## GaAl2 in P-3m1, Ge substituting for Ga, 1 in 9
DFT (PBEsol) results
remark: doubtful
electronic DOS in a window of about ±0.4 eV centered on the Fermi energy: 0.301 states/eV per atom

## Ti-Ta-Al compound TiTaAl6 in #123
LAK results
electronic DOS in a window of about ±0.4 eV centered on the Fermi energy: 0.281 states/eV per atom

## LuTe (lutetium monotelluride) in #194, point defect I_Te, x_I = 12.5%
DFT (PBE) results
electronic DOS in a window of about ±0.4 eV centered on the Fermi energy: 0.663 states/eV per atom

## TiTa2NbC4 (titanium tantalum niobium carbide) in #160
DFT (PBE) results
electronic DOS in a window of about ±0.4 eV centered on the Fermi energy: 0.325 states/eV per atom

## ordered Sn0.125Ge0.75Si0.125 in #156, point defect Ga_Sn, substitution level 1/4
DFT (r2SCAN) results
remark: doubtful
electronic DOS in a window of about ±0.4 eV centered on the Fermi energy: 0.073 states/eV per atom

## VOCl in Pmmn, Co substituting for V, 25% Co
DFT-LDA results
electronic DOS in a window of about ±0.4 eV centered on the Fermi energy: 0.814 states/eV per atom
spin polarization around the Fermi energy: 34.53 %
net spin magnetisation per cell: 7.283 Bohr magnetons
highest spin magnetic moment among all atomic sites: 2.147 Bohr magnetons

## V2Mo8Ge3Si3 in #5, point defect v_Mo⁰ (13-fold site), calculated in a cell of 32 atoms
DFT (PBE) results
electronic DOS in a window of about ±0.4 eV centered on the Fermi energy: 0.680 states/eV per atom

## TaSnS2Se2 in #6, point defect Cl_S (next to 2 Sn and 1 Ta), substitution level 1/8
PBE+D3(BJ) results
electronic DOS in a window of about ±0.4 eV centered on the Fermi energy: 0.315 states/eV per atom

## CaCuP in P63/mmc, Cd substituting for Cu, 25% Cd
DFT (r2SCAN) results
electronic DOS in a window of about ±0.4 eV centered on the Fermi energy: 0.204 states/eV per atom

## PdSe2 (palladium diselenide) in #61, point defect V_Se⁰, calculated in a cell of 24 atoms
rVV10 results
electronic DOS in a window of about ±0.4 eV centered on the Fermi energy: 0.621 states/eV per atom

## Ba2ZrNbO6 (barium zirconium niobium oxide) in #123, point defect Cl_O (next to 2 Zr), x_Cl = 8.33%
DFT (PBE) results
electronic DOS in a window of about ±0.4 eV centered on the Fermi energy: 0.266 states/eV per atom

## Ge3C in #186
DFT (r2SCAN) results
electronic DOS in a window of about ±0.4 eV centered on the Fermi energy: 0.130 states/eV per atom

## Ti2TaRuO8 (titanium tantalum ruthenium oxide) in #71
DFT (PBEsol) results
remark: doubtful
electronic DOS in a window of about ±0.4 eV centered on the Fermi energy: 0.314 states/eV per atom
spin polarization around the Fermi energy: -39.55 %

## WS3 (tungsten trisulfide) in #74, point defect V_S⁰ (3-fold site), calculated in a cell of 32 atoms
GFN1-xTB (tight binding) results
electronic DOS in a window of about ±0.4 eV centered on the Fermi energy: 0.478 states/eV per atom

## Pd-Au compound PdAu2 in #139, point defect Pd_i⁰, calculated in a cell of 27 atoms
DFT (PBE) results
electronic DOS in a window of about ±0.4 eV centered on the Fermi energy: 0.502 states/eV per atom

## Fe6PtNi in Fm-3m
DFT (PBE) results
electronic DOS in a window of about ±0.4 eV centered on the Fermi energy: 1.126 states/eV per atom
spin polarization around the Fermi energy: -53.09 %
highest spin magnetic moment among all atomic sites: 2.639 Bohr magnetons

## Ta2TiC3 (tantalum titanium carbide) in #71, point defect H_i⁰, calculated in a cell of 30 atoms
DFT (r2SCAN) results
electronic DOS in a window of about ±0.4 eV centered on the Fermi energy: 0.275 states/eV per atom

## Ga3AlN2P2 in #156, point defect C_N (next to 1 Al and 3 Ga), substitution level 1/8
PBE+D3(BJ) results
electronic DOS in a window of about ±0.4 eV centered on the Fermi energy: 0.100 states/eV per atom

## 211 MAX phase Zr2AlC, point defect B_C, substitution level 1/8
DFT (PBE) results
electronic DOS in a window of about ±0.4 eV centered on the Fermi energy: 0.442 states/eV per atom

## W2GeSiO8 in Cmmm
DFT (PBE) results
electronic DOS in a window of about ±0.4 eV centered on the Fermi energy: 0.119 states/eV per atom

## Ge (germanium) in #206
DFT (PBEsol) results
electronic DOS in a window of about ±0.4 eV centered on the Fermi energy: 0.207 states/eV per atom

## Pt (platinum) in #225
DFT-LDA results
remark: doubtful
electronic DOS in a window of about ±0.4 eV centered on the Fermi energy: 1.462 states/eV per atom

## ordered HfSe1.25Te0.75 in #8
optB86b-vdW results
electronic DOS in a window of about ±0.4 eV centered on the Fermi energy: 0.203 states/eV per atom

## NiAgAl3 in P3m1
DFT (r2SCAN) results
electronic DOS in a window of about ±0.4 eV centered on the Fermi energy: 0.200 states/eV per atom
mixing energy relative to Ag2Al3 and Ni2Al3 in the P-3m1 structure: -14.13 meV atom⁻¹